According to HLE16, CdGaAsSe (space group R3m) has a hole effective mass (harmonic mean over directions) of 0.151 m_e. According to DFT-r2SCAN, MgZrNi4 (space group F-43m) has a V/N of 13 Å³ per atom. In experiments on unstrained PbTe (NaCl type, Fm-3m), the band gap is 0.29 eV (at L). According to DFT-HSE06, PbTe (space group P63/mmc) (under uniaxial strain of +1.6% in the [11-20] direction, other dimensions fixed) has a theoretical Eg of 0.4 eV. According to DFT-r2SCAN, Ru3Al5 (space group Amm2) (on the lattice of Ag3Al5) has a DOS near EF (about ±0.2 eV) of 0.701 states/eV per atom.